Computed values

| crystal | space group | functional | Tc (μ* = 0.10) [K] | Tc (μ* = 0.16) [K] |
|---|---|---|---|---|
| CaZn2AlSi | Imm2 | r²SCAN | 0.00 | 0.00 |
| Zr10Ge7 | P-31m | r²SCAN | 0.19 | 0.00 |
| SrMg2Au | Cmcm | r²SCAN | 0.00 | 0.00 |
| Zr2IrSi2 | P4/mbm | PBEsol + SOC | 0.43 | 0.00 |
| Ni3Sn4 | C2/m | PBEsol + SOC | 0.00 | 0.00 |
| ScZr2Ru4Ga | R-3m | r²SCAN | 0.00 | 0.00 |
| Sc3TlB | Pm-3m | PBEsol + SOC | 8.4 | 4.7 |
| B2 ScRh | - | r²SCAN | 0.00 | 0.00 |
| Ca6Sn2ON | Fm-3m | r²SCAN | 0.00 | 0.00 |
| Hf3C2N | Immm | r²SCAN | 0.71 | 0.00 |
| HfPdAs | P-62m | r²SCAN | 5.7 | 3.5 |
| ScPtIn | P-62m | r²SCAN | 4.1 | 2.1 |
| MoSi2-type Zr2Pd | I4/mmm | r²SCAN | 0.65 | 0.11 |
| HfRh3Zn2 | P-3m1 | PBEsol + SOC | 0.00 | 0.00 |
| MoAl12 | Im-3 | r²SCAN | 0.12 | 0.00 |
| Ta3AlC2 MAX phase | - | r²SCAN | 0.00 | 0.00 |
| cubic Laves phase CaPd2 | - | r²SCAN | 0.00 | 0.00 |
| TiW7 | Im-3m | PBEsol + SOC | 0.00 | 0.00 |
| Ti2ZnGa3 | Cmmm | r²SCAN | 0.00 | 0.00 |
| YCu4Al | Cmmm | r²SCAN | 0.21 | 0.00 |
| Sc4SbTe3 | I4/mmm | r²SCAN | 0.60 | 0.00 |
| MoP2 | Cmc21 | r²SCAN | 0.00 | 0.00 |
| PdTeI | P42/mmc | PBEsol + SOC | 0.76 | 0.19 |
| Sn4P3 | R-3m | r²SCAN | 1.1 | 0.22 |
| MgB | R-3m | r²SCAN | 2.3 | 0.29 |
| Sc4PdPt2Zn | R-3m | r²SCAN | 1.4 | 0.55 |
| CsCl-type LuHg | Pm-3m | PBEsol + SOC | 0.71 | 0.18 |
| ordered SrPd2Ga1.5Al0.5 | P-4m2 | r²SCAN | 1.6 | 0.62 |
| 4H-gold | - | r²SCAN | 0.00 | 0.00 |
| YPdIn | P-62m | r²SCAN | 5.2 | 2.8 |
| Pd3Te2 | Cmcm | r²SCAN | 3.9 | 2.1 |
| MgPt5P | P4/mmm | r²SCAN | 0.00 | 0.00 |